{"compound": "amorphous GaZnO_x (Ga/Zn = 1/2)", "system": "Zn atom (bonded to 4 O; 3.90 Å from the defect) at an O vacancy (charge 0; the missing O was bonded to 1 Ga and 2 Zn; nearest metals Zn at 1.4 Å, Ga at 1.5 Å, Zn at 2.2 Å, Ga at 3.2 Å and Ga at 3.5 Å)", "method": "r2SCAN", "remark": "not checked against measurements; a learned potential made the glass; with the core hole its sign may differ", "initial-state contribution to the Zn 1s binding energy shift from the average over Zn atoms in the defect-free film [eV]": 0.04, "initial-state chemical shift of the Zn 1s XPS binding energy from the same atom's defect-free value [eV]": 0.00}
{"compound": "the gas-phase dissociative ionization e⁻ + AsH2(NEtMe) → AsH(NEtMe)⁺ + H + 2 e⁻", "method": "ωB97M-V//ωB97X-D3(BJ)", "remark": "not checked against measurements", "thermodynamic threshold (T = 0 K) [eV]": 9.48}
{"compound": "TiSi2(001) (Strukturbericht C54, clean surface)", "system": "Al atom (in C2H6AlCl; bonded to 2 C and Cl, and to 2 Si and 2 Ti of the surface) of reacted AlMe2Cl (inserted into a surface bond), θ = 0.64 nm⁻²", "method": "RPBE ΔSCF on r2SCAN+rVV10 geometries", "remark": "not checked against measurements; the thin slab distorts; the surface is metastable, as it has a lower form; other products may be lower", "vacuum-referenced Al 2p3/2 BE shift (adsorbate-free substrate's work function added) from the vapor-phase Me2AlCl value for Al with bonds to 2 C and Cl [eV]": -3.01}
{"compound": "gaseous Ti(NMe2)", "system": "name: (dimethylamido)titanium", "method": "PBE0-D3(BJ)//ωB97X-D3(BJ)", "remark": "the doublet is spin-contaminated, so the true gap may differ much; a ground state's spin is unsure", "electronic energy of the doublet relative to the quartet [eV]": 0.38}
{"compound": "amorphous In-Ga-Zn-O (In:Ga:Zn = 1:1:2)", "system": "In atom (bonded to 4 O and 1 H; to 4 O without the defect; 1.97 Å from the defect) at interstitial H (charge -1; as H on metal; nearest metals Zn at 1.7 Å, In at 2.0 Å, Zn at 2.5 Å, Ga at 3.1 Å and Zn at 3.1 Å)", "method": "r2SCAN", "remark": "not checked against measurements; a learned potential made the glass; usually not the lowest form at this charge; without the cell's charged background, about 0.2 eV higher per unit of positive charge; with the core hole its sign may differ", "initial-state contribution to the In 1s binding energy shift from the average over In atoms in the defect-free film [eV]": 0.27, "initial-state chemical shift of the In 1s XPS binding energy from the same atom's defect-free value [eV]": -0.35}
{"compound": "clean (100) surface of TiN", "system": "reaction [C2H3O2]* + Ru(dmbd)(CO)3 → [C2H3O2]Ru(dmbd)(CO)2* + CO (Ru(dmbd)(CO)3 = tricarbonyl(2,3-dimethylbutadiene)ruthenium) at a full inhibitor layer of acetic acid (bound by AcOH → C2H3O2* + ½ H2; 5.6 per nm²), less one molecule per cell,, slab cell with a surface area of 1.78 nm²", "method": "rev-vdW-DF2//r2SCAN+rVV10", "remark": "not checked against measurements; a spectator ligand has slipped on or left its metal", "energy change of reaction from isolated reactants to adsorbed products [eV]": 1.89}
{"compound": "[B(OH)3](aq) + H4SiO4(aq) = [B(H3SiO4)(OH)2](aq) + H2O", "system": "ligand, in any protonation state: silicate", "method": "ωB97M-V/SMD//B3LYP-D4 with 12 explicit outer waters", "remark": "not checked against measurements, and ωB97M-V/SMD's mean absolute error on binding constants is 1.8 log units", "log K value for the reaction at 25 °C": 0.3, "ΔrG⦵(25 °C) [kJ/mol]": -1.9}
{"compound": "gaseous P(NH2)", "system": "name: amidophosphorus", "method": "PBE0-D3(BJ)//ωB97X-D3(BJ)", "remark": "not checked against measurements; a ground state's spin is unsure", "ionisation energy (vertical) [eV]": 7.83, "adiabatic ionization energy [eV]": 7.57, "EA (vertical) [eV]": 0.47, "EA (adiabatic) [eV]": 0.51}
{"compound": "EtI adsorbed on bare Co(0001)", "system": "intact molecule, surface coverage 1.19 nm^-2", "method": "r2SCAN+rVV10", "remark": "at best metastable, as a reacted form is lower in r2SCAN+rVV10", "adsorbate net charge from Bader analysis [e]": 0.05, "ΔΦ [eV]": -1.33, "absolute value of the Hirshfeld magnetic moment on the adsorbate [Bohr magnetons]": 0.05}
{"compound": "an isolated pair of neutral Mn and Te atoms", "system": "lowest electronic state found, relative to the separate atoms", "method": "scalar-relativistic CCSD(T)", "remark": "not checked against measurements", "interaction energy at a separation of 1.3 Å [eV]": 47.60, "interaction energy at a separation of 1.5 Å [eV]": 20.16, "interaction energy at a separation of 1.6 Å [eV]": 12.57, "interaction energy at a separation of 1.8 Å [eV]": 3.905, "interaction energy at a separation of 2 Å [eV]": 0.081, "interaction energy at a separation of 2.2 Å [eV]": -1.394}
{"compound": "Gd-doped rocksalt AlN with 16.7% of the cation sites substituted", "system": "fully relaxed, single Al40Gd8N48 SQS", "method": "HSE06 on r2SCAN+rVV10 geometries", "remark": "this method missed its lab check; 4f levels left out", "computed VBM–CBM gap (counting any defect levels) [eV]": 3.15}
{"compound": "bare NiAl (110) substrate", "system": "surface Al atom (bonded to 6 Ni and 3 Al, and to F of the adsorbate; 0.1 Å above the adsorbate-free surface's top heavy atom) beside reacted WF6 (split into F5W (on Al and Ni) and F (on Al)), θ = 1.08 nm⁻²", "method": "PBEsol ΔSCF on r2SCAN+rVV10 geometries", "remark": "its lab check passed, but had no case like this; its calibration, in a metal, may not carry over; other products may be lower", "Al 2p3/2 XPS peak position on a Fermi-referenced binding-energy scale calibrated with one measured line [eV]": 72.93}
{"compound": "H-terminated Si(001)-(2×1) under +3.0% biaxial strain", "system": "reaction SiH4(g) + H* → SiH3* + H2(g) (exchange with a surface group; the molecule's Si atom gives one of its own H atoms to the leaving group, and takes the surface's) at a surface Si atom, lateral cell area of 2.51 nm²", "method": "transition-state theory on ωB97M-V//r2SCAN+rVV10", "remark": "not checked against measurements", "base-10 logarithm of the per-site rate (s⁻¹, per free site) of barrier crossing from the gas at 1 Torr and 400 °C": -11.7, "base-10 logarithm of the per-site rate (s⁻¹, per free site) of barrier crossing from the gas at 1 Torr and 600 °C": -7.9, "base-10 logarithm of the per-site rate (s⁻¹, per free site) of barrier crossing from the gas at 1 Torr and 800 °C": -5.4, "base-10 logarithm of the per-site rate (s⁻¹, per free site) of barrier crossing from the gas at 1 Torr and 1000 °C": -3.7, "log10 k_ads→TS (k in s⁻¹) at 400 °C": -4.9, "log10 k_ads→TS (k in s⁻¹) at 600 °C": -0.7}
{"compound": "electrode reaction [Co(OH)2(H2O)4]⁺ + e⁻ = [Co(OH)2(H2O)4] in aqueous solution", "method": "LC-ωPBE-D3(BJ)/SMD//B3LYP-D4 with no outer waters and a literature proton hydration energy", "remark": "the same calculation in ωB97M-V/SMD missed its lab check; the method's mean absolute error on like measurements is 0.44 V", "standard potential E° vs. SHE [V]": 1.08}
{"compound": "fourth transition state in the aqueous cleavage of the Si-N bond of Si(NHSiH3)(NH2)2-NHSiH3 (a cluster model of silicon nitride) by HF2⁻", "system": "3 further explicit waters, etchant at 1 mol/L, associative path; at this point: Si-N breaks", "method": "B3LYP-D4/C-PCM", "Si(central)–N(leaving) bond length [Å]": 2.808, "imaginary frequency magnitude [cm⁻¹]": 47}
{"compound": "aqueous cleavage of the B-N bond of B(OH)2-NHBH2 (a cluster model of boron nitride) by H3PO4", "system": "microsolvated by 3 extra waters, 1 mol/L etchant, associative route", "method": "LC-ωPBE-D3(BJ)/SMD//B3LYP-D4", "remark": "this method missed its lab check", "Gibbs energy ΔG at 25 °C of the third intermediate (an adduct) referenced to infinitely separated reactants [kJ/mol]": 50.5, "free energy of the fourth transition state (B–N bond breaking with hydrogen transfer) with respect to the isolated reactants at 25 °C [kJ/mol]": 74.3, "G_rel of the product complex (25 °C, reference: infinitely separated reactants) [kJ/mol]": 8.4}
{"compound": "Ti3AlC2", "space_group": "P63/mmc", "method": "PBEsol", "remark": "not checked against measurements", "λe-ph": 0.187, "electron–phonon transport coupling parameter λtr for current along a": 0.196, "transport EPC constant λtr (c axis)": 0.192, "Allen-Dynes logarithmic average phonon frequency [meV]": 37.1}
{"compound": "amorphous In-Ga oxide (In:Ga = 1:2)", "system": "O atom (neighbours Ga at 1.87 Å (which has 3 O), Ga at 1.95 Å (5 O), In at 2.12 Å (5 O); 2.69 Å from the defect) at interstitial H (charge -1; as H on metal; nearest metals Ga at 1.5 Å, In at 3.0 Å, In at 3.0 Å, Ga at 3.1 Å and Ga at 3.2 Å)", "method": "HSE06 ΔSCF on r2SCAN geometries", "remark": "not checked against measurements; a learned potential made the glass; usually not the lowest form at this charge; without the cell's charged background, about 0.2 eV higher per unit of positive charge", "O 1s core-level binding energy shift relative to the O average in the defect-free film [eV]": -0.01}
{"compound": "bare (0001) face of ruthenium", "system": "reaction AlMe3 → AlMe2* + Me* (AlMe3 = trimethylaluminium) at a full inhibitor layer of (dimethylamino)trimethylsilane (bound by SiMe3(NMe2) → SiC5H14N* + ½ H2; 1.9 per nm²), supercell area 1.57 nm², p_gas = 10 Pa", "method": "transition-state theory on r2SCAN+rVV10", "remark": "not checked against measurements; from a constrained structure, not a true saddle; other bonds change too; the inhibitors move aside, over an unknown barrier; the product can fall back, so it assumes a further step that takes 1 s; the top may be a constrained point on the way into the layer; with estimated vibrations", "log10 of the net turnover frequency in s⁻¹ at 150 °C, neglecting competing reactions": 3.1, "log10 of the net turnover frequency in s⁻¹ at 250 °C, neglecting competing reactions": 2.3, "log10 of the net turnover frequency in s⁻¹ at 350 °C, neglecting competing reactions": 0.5}
{"compound": "α-quartz SiO2(0001) with 9.7 geminal silanols per nm²", "system": "C atom (in C8H25N4Zr; bonded to 3 H and N; one of 8 alike) of reacted Zr(NMe2)4 (turned into C8H25N4Zr (with H from the slab, on O)), coverage 0.70 per nm²", "method": "r2SCAN ΔSCF on r2SCAN+rVV10 geometries", "remark": "its lab check passed, but had no case like this; other products may be lower", "EB(C 1s) (adsorbate-free surface E_vac = 0, calibrated to one experimental line) [eV]": 290.68}
{"compound": "wurtzite AlN with Zn on 16.7% of the cation sites and Ti on 16.7% of the cation sites", "system": "(0001) film at +1% biaxial strain, one quasi-random Al32Zn8Ti8N48 cell", "method": "PBEsol", "remark": "not checked against measurements", "longitudinal acoustic velocity along c (open circuit) [km s⁻¹]": 8.54}
{"compound": "C-type yttria", "system": "zirconium incorporated on the yttrium sublattice (Zr(Y)), charge +1, on the Y site with 6 O at 2.25 to 2.33 Å, atom: O with 1 Zr at 2.11 Å and 3 Y at 2.32 to 2.39 Å, 2.1 Å from the defect", "method": "HSE06 ΔSCF on r2SCAN geometries", "remark": "such values missed their lab check", "O 1s core-level shift relative to the perfect crystal [eV]": 0.63}
{"compound": "an isolated pair of neutral Cu and Xe atoms", "system": "lowest electronic state found, relative to the separate atoms", "method": "scalar-relativistic CCSD(T)", "remark": "not checked against measurements", "interaction energy at a separation of 0.3 Å [eV]": 9474.6, "interaction energy at a separation of 0.5 Å [eV]": 2266.4, "interaction energy at a separation of 0.9 Å [eV]": 270.2, "interaction energy at a separation of 1 Å [eV]": 165.5, "interaction energy at a separation of 1.1 Å [eV]": 103.6, "interaction energy at a separation of 1.2 Å [eV]": 66.22}
{"compound": "interstitial O in non-crystalline In-Zn oxide of metal ratio In:Zn = 2:1", "system": "charge 0, as a peroxide ion, with O bonded to Zn at 2.08 Å, In at 2.18 Å, In at 2.44 Å, and O bonded to In at 2.26 Å, In at 2.27 Å", "method": "r2SCAN", "remark": "a learned potential made the glass", "interatomic distance in the O–O bond [Å]": 1.502, "highest harmonic vibrational frequency of the defect atoms (host fixed) [cm⁻¹]": 853, "mean Bader charge on those oxygen atoms [e]": -0.73}